DFT results

[PBE0-D3(BJ)] gaseous NbCl3: dipole moment μ = 0.95 D, E_HOMO = -6.39 eV, theoretical HOMO–LUMO gap = 2.85 eV, ZPVE = 8.4 kJ mol⁻¹, standard molar entropy S°_m(298 K) = 355 J/(mol K), harmonic frequency of the strongest IR band = 381 1/cm
[scalar-relativistic r2SCAN] an isolated pair of neutral Sr and La atoms, lowest electronic state found, positive if the La end is positive: dipole moment at R = 1.4 Å = 0.84 D, dipole moment at R = 1.5 Å = 0.91 D, dipole moment at R = 1.6 Å = 0.81 D, dipole moment at R = 1.8 Å = 0.00 D, dipole moment at R = 2 Å = -0.56 D, dipole moment at R = 2.2 Å = -0.45 D
[ωB97M-V without VV10//ωB97X-D3(BJ)] gaseous SiH2(NEt2), name: (diethylamido)dihydridosilicon: molecular dipole moment = 1.79 D
[scalar-relativistic r2SCAN] isolated neutral Y–Sb atom pair, lowest-lying state found, taken as positive with the positive pole at Sb: dipole moment at R = 0.7 Å = -4.41 D, dipole moment at R = 0.8 Å = -4.34 D, dipole moment at R = 0.9 Å = -4.73 D, dipole moment at R = 1 Å = -5.11 D, dipole moment at R = 1.1 Å = -5.22 D, dipole moment at R = 1.2 Å = -5.03 D
[ωB97M-V without VV10//ωB97X-D3(BJ)] gaseous CoI(CO)3, name: tricarbonyliodocobalt (remark: a ground state's spin is unsure): molecular dipole moment = 4.43 D
[ωB97X-D3(BJ)] gaseous Ru(EtCp)I: molecular dipole moment = 4.67 D
[scalar-relativistic r2SCAN] isolated neutral N–Br atom pair, lowest-lying state found, taken as positive with the positive pole at Br: dipole moment at R = 0.4 Å = -0.25 D, dipole moment at R = 0.45 Å = 0.09 D, dipole moment at R = 0.5 Å = -5.52 D, dipole moment at R = 0.6 Å = -2.71 D, dipole moment at R = 0.7 Å = -1.02 D, dipole moment at R = 0.8 Å = -0.26 D
[ωB97X-D3(BJ)] gaseous Mo(SiH3)2Cp2: molecular dipole moment = 5.34 D